| compound | symmetry | system | method | remark | result |
|---|---|---|---|---|---|
| Sn4TlZn3Ba2 | P-4m2 | - | SOGGA11 | - | volume 29 Å³ per atom |
| Pt3Pd4Au | C2/m | neutral Pt vacancy (next to 8 Pd and 4 Pt), 32-atom cell, from the pure elements | PET-OMAD-S (machine-learned potential) | - | defect formation energy 1.5 eV |
| ZnNiCaSr | R3m | - | r2SCAN | - | density of states within about 0.2 eV of the Fermi level 0.612 states/eV per atom |
| Zn9Cu2Ca | P6/mmm | In_Zn (8-fold site), substitution level 1/27 | r2SCAN | - | substitution energy -0.2 eV |
| Bi4Sc4TeSe3 | I4mm | - | HSE06 | - | density of states within about 0.4 eV of the Fermi level 0.223 states/eV per atom |
| Cu5Si2S7 | P1 | Ag_Cu (site 3 of 3), substitution level 1/10 | PBEsol | - | substitution energy 0.6 eV |
| GaInSTe | Pm | - | DD-RSH-CAM | - | calculated widest gap near the Fermi level 1.366 eV; calculated gap between filled and empty levels 1.366 eV |
| AuPd9Mg2 | P4/mmm | Mg_Pd[0] (site 1 of 4), periodic cell with 24 atoms | r²SCAN+SOC | - | density of states within about 0.4 eV of the Fermi level 0.721 states/eV per atom |
| MoTiC | I4_1md | (110) slab, 4.5 Å slab | r²SCAN+SOC | - | surface energy 2.8 J/m² |
| CoFe | Pm-3m | Be substituting for Fe, 1 in 16 | PBEsol | - | density of states within about 0.4 eV of the Fermi level 0.810 states/eV per atom; spin polarisation near the Fermi level -59.79 %; net spin moment of the cell 67.11 μB; largest spin moment on one atom 2.702 μB |
| AgTl3Rb2O2S | Pmm2 | - | MACE-MPA-0 (machine-learned potential) | doubtful: the cell and its end members may not have kept one structure | energy of mixing from Rb5AgO2S and Tl5AgO2S in the P4/mmm structure -16.94 meV/atom |
| Al3IrRu2Sc3 | P-62m | (10-10) slab, 17.6 Å slab | N12 | doubtful: it includes the strain energy of another functional's geometry | surface energy 1.9 J/m² |
| Ti2Se3 | P2_1/m | (010) slab, 7.0 Å slab | r2SCAN | - | surface energy 0.7 J/m² |
| Al6N5As | R3 | Se substituting for As, 1 in 4 | mTASK | - | calculated widest gap near the Fermi level 3.782 eV; calculated gap between filled and empty levels 0.000 eV |
| MgCa2Sr2 | I4/mmm | - | HSE06 | - | density of states within about 0.2 eV of the Fermi level 0.927 states/eV per atom |
| Ru2YCP | Cmcm | (100) slab, 3.7 Å slab | r²SCAN+SOC | - | density of states within about 0.2 eV of the Fermi level 0.445 states/eV per atom |